Simulation summary

Formula; Space group; Case; Method; Remark; Result
hexagonal MgSiB4; P6/mmm; -; DFT (r2SCAN); -; electronic DOS in a window of about ±0.2 eV centered on the Fermi energy 0.143 states/eV per atom
monoclinic Ca3Ga4Si2; C2/m; uniaxial strain ∥ [100]: -1%; DFT (LDA); -; electronic DOS in a window of about ±0.2 eV centered on the Fermi energy 0.301 states/eV per atom
Ta2Ge; I4/mmm; -; DFT (r2SCAN); -; "electronic DOS in a window of about ±0.2 eV centered on the Fermi energy 0.417 states/eV per atom; mean carrier speed at the Fermi energy 5.777 10⁵ m/s; arithmetic mean of the Voigt and Reuss shear moduli 97.75 GPa; Young's modulus (Voigt–Reuss–Hill average) 251.6 GPa; second-order elastic constant C11 300.6 GPa; second-order elastic constant C12 146.8 GPa"
cubic HfMnCoRh; F-43m; uniaxial strain ∥ [001]: +1%; AM05; -; "electronic DOS in a window of about ±0.2 eV centered on the Fermi energy 0.530 states/eV per atom; mean carrier speed at the Fermi energy 3.119 10⁵ m/s; DOS spin polarization near EF 9.51 %; largest on-site spin moment 3.678 μ_B"
cubic Ir7Hg; Fm-3m; -; SG4; doubtful; electronic DOS in a window of about ±0.2 eV centered on the Fermi energy 1.037 states/eV per atom
BaPdF5; Immm; -0.5% biaxial strain in the (001) plane; DFT (r2SCAN); -; "electronic DOS in a window of about ±0.2 eV centered on the Fermi energy 0.085 states/eV per atom; elastic strain energy 0.829 meV/atom; mean in-plane stress (negative in compression) -0.884 GPa"
trigonal Hf2Nb2CN; P3m1; keeping the Ti2Nb2CN lattice; OFR2; -; electronic DOS in a window of about ±0.2 eV centered on the Fermi energy 0.532 states/eV per atom
tetragonal divanadium phosphide; I4/mcm; -; LAK; -; electronic DOS in a window of about ±0.2 eV centered on the Fermi energy 0.804 states/eV per atom